DFT results

Q: What does r2SCAN+rVV10//rev-vdW-DF2 give for CHCHCHCHCC adsorbed on Rh(100) (remark: the same calculation in rev-vdW-DF2 missed its lab check)?
A: The formation energy referenced to gas-phase CH4 and H2 is 5.65 eV.

Task: estimate the r2SCAN+rVV10 result for the band of the C-C stretch of CH2 bonded to C and Ru (mixed with the C-C stretch of CH3 bonded to C; one mode per cell) at the reacting site after the step Ru(dmbd)(CO)3 → Ru(dmbd)(CO)2* + CO* (dmbd = 2,3-dimethylbutadiene) on W(110) with no preadsorbed species (1.1 nm² surface cell) (remark: not checked against measurements; the product may have lower forms).
Answer: infrared band strength per cell for out-of-plane polarisation 0.6 km/mol